DFT results

SrPbTi₂O₆ (Pmn2₁, orthorhombic) | SevenNet-l3i5 (machine-learned potential) | energy of formation: -2.72 eV per atom
Ba₃SnTa₂O₉ (P3̄m1, trigonal) | MACE-MPA-0 (machine-learned potential) | energy of formation: -2.85 eV per atom
AgIn (P4/mmm) | SevenNet-0 (machine-learned potential) (remark: doubtful: it relaxed to a cell whose proportions differ from the given one's by over 8%) | energy of formation: 0.00 eV per atom
TiSSe, nanosheet | PET-OMat-S (machine-learned potential) | energy of formation: -1.21 eV per atom
Ag₆CSe (P6̄m2, hexagonal) | DFT (PBEsol) | energy of formation: 0.68 eV per atom
GaIn2AsSb2 (Imm2) | DFT (r2SCAN) | energy of formation: -0.26 eV per atom
NaSr2CBr (P4mm) | DFT (PBE) | energy of formation: -0.22 eV per atom
layered perovskite Li₂SrTa₂O₇ (I4/mmm, tetragonal) | DFT (PBE) | energy of formation: -2.80 eV per atom
4H-zinc monoselenide | DFT (r2SCAN) | energy of formation: -0.84 eV per atom [experiment: ZnSe (F-43m): formation enthalpy = -163 kJ/mol (298 K)]
HfZr2SiO8 (Amm2) | DFT (r2SCAN) | energy of formation: -3.37 eV per atom
SmMn₄GeSi (Pnnm, orthorhombic) | DFT (PBE) | energy of formation: -0.35 eV per atom
PtAuSn₆Bi₂ (C2, monoclinic) | DFT (PBE) (remark: doubtful: it includes the strain energy of another functional's geometry) | energy of formation: -0.08 eV per atom
IrRu3Si4 (Pm) | MACE-MPA-0 (machine-learned potential) | energy of formation: -0.64 eV per atom
SnGeSb2Te5 (R3m) | r2SCAN+rVV10 | energy of formation: -0.13 eV per atom
tetragonal lead(II) titanate (P4mm, tetragonal) | BLYP | energy of formation: -2.52 eV per atom [experiment: formation enthalpy = -1198.7 kJ/mol (macedonite, 298.15 K)]
magnesium silicon arsenide (Pna2₁, orthorhombic) | PET-OMAD-S (machine-learned potential) | energy of formation: -0.28 eV per atom